{"formula": "C-type Y2O3", "case": "hydrogen interstitial adjacent to the hydrogen interstitial, charge 0, C1 symmetry, local vibrational mode: the 4th highest of 6", "xc": "r2SCAN", "remark": "the structure may be metastable in r2SCAN", "harm. freq. [cm^-1]": 961, "harmonic wavenumber with deuterium substituted for both of the defect's hydrogen atoms [cm^-1]": 705}
{"formula": "Q³ α-cristobalite SiO2(101) surface (4.9 SiOH nm⁻²)", "case": "band of the Si-O stretch of OH bonded to Si (mixed with the motion of the slab's own bonds; 3 modes per cell) at the reacting site after the step O-HfCl3* + HCOOH → O-HfCl2(O2CH)* + HCl (earlier: HfCl4 binds at O-H and loses Cl as HCl), 1.6 nm² surface cell", "xc": "rev-vdW-DF2", "remark": "such values missed their lab check in r2SCAN+rVV10; the product may have lower forms", "mean harmonic wavenumber weighted by IR intensity [cm^-1]": 931}
{"formula": "bare Mo(110) surface", "case": "band of the antisymmetric stretch of H bonded to Mo and Si (mixed with the symmetric stretch of H bonded to Mo and Si; one mode per cell) at the reacting site after the step SiH2Cl* → SiH2* + Cl* (earlier: SiH2Cl2 dissociates at its bond to Cl), 1.1 nm² surface cell", "xc": "r2SCAN+rVV10", "remark": "such values missed their lab check in r2SCAN+rVV10; the product may have lower forms", "harm. freq. [cm^-1]": 1064, "harmonic wavenumber after deuteration (H → D) [cm^-1]": 765}
{"formula": "Ru(0001) covered by a quarter monolayer of hcp-hollow O in a (2×2) structure", "case": "band of the antisymmetric Ru-O stretch of O bonded to three Ru and Si (one mode per cell) at the reacting site after the step SiMe3(NMe2) → SiMe3* + NMe2*, 1.0 nm² surface cell", "xc": "rev-vdW-DF2", "remark": "such values missed their lab check in r2SCAN+rVV10; the product may have lower forms", "harm. freq. [cm^-1]": 319}
{"formula": "otherwise hydrogen-covered germanium (110) face", "case": "band of the Ge-H stretch of GeH bonded to three Ge (3 modes per cell) at the reacting site after the step BH3(g) → BH2* + H* (at two bonded surface atoms (bare Ge and bare Ge)), 1.4 nm² surface cell", "xc": "r2SCAN+rVV10", "remark": "the product may have lower forms", "mean harmonic wavenumber weighted by IR intensity [cm^-1]": 2061, "fundamental frequency in the Morse oscillator model [cm^-1]": 1980, "harmonic wavenumber after deuteration (H → D) [cm^-1]": 1467}
{"formula": "otherwise clean Si0.75Ge0.25(001)-2×1", "case": "band of the bend of SiH bonded to three Si (mixed with the bend of SiH bonded to Ge and two Si; 2 modes per cell) at the reacting site before the step H* + H* → H2(g) (at the two atoms of one dimer (Si-H and Si-H)), 2.4 nm² surface cell", "xc": "r2SCAN+rVV10", "mean harmonic wavenumber weighted by IR intensity [cm^-1]": 627, "harmonic wavenumber after deuteration (H → D) [cm^-1]": 461}
{"formula": "wurtzite AlN", "sg": "P63mc, hexagonal", "case": "aluminum monovacancy adjacent to a silicon dopant on an aluminum site, charge 0, C1 symmetry, local vibrational mode: the only one, mainly a stretch of N-Si", "xc": "r2SCAN", "harm. freq. [cm^-1]": 970, "ω_harm (defect ²⁸Si → ³⁰Si) [cm^-1]": 963, "harmonic frequency ω with nitrogen-15 substituted for one nitrogen-14 atom at a distance of 1.69 Å from the defect's silicon [cm^-1]": 948}
{"formula": "zinc-blende InP", "case": "nitrogen dopant on a phosphorus site adjacent to a cadmium dopant on an indium site, charge -1, C3v symmetry, local vibrational mode: the highest of 2, 2-fold degenerate", "xc": "r2SCAN", "harm. freq. [cm^-1]": 476, "harmonic vibrational frequency (64-site supercell, single k-point) [cm^-1]": 480, "ν̃_harm (¹⁴N → ¹⁵N at the defect's N) [cm^-1]": 461}